Calculated properties

With r2SCAN+rVV10, we obtain for tetragonal Rb3In3BiSb2 (rubidium indium bismuth antimonide) [P4/nmm] a spectral bandwidth of optical hyperbolicity of 0.68 eV, a C*ab of 10, a L* of 73, a color coordinate a* of -5, a b* value of 9 and a smallest principal value of ħω_p of 0.69 eV.

Calculations on a (01-12)-oriented surface of rhombohedral AlRe3O12 (aluminum rhenium oxide) [R3] with r2SCAN (remark: perhaps lowered by a distortion) yield a surface formation energy of 0.4 J m⁻².

Calculations on rhombohedral ordered BaHf0.375Zr0.625O3 [R-3m] with HSE06 yield a theoretical smallest direct band-gap energy Eg,dir of 4.81 eV and a theoretical band gap in the presence of spin-orbit coupling of 4.77 eV.

With a fit to the RPA's screening (on r2SCAN's bands), we obtain for rhombohedral Bi4Ti3O12 (bismuth titanium oxide) [R-3] a range-separation parameter μ of 1.40 Å⁻¹.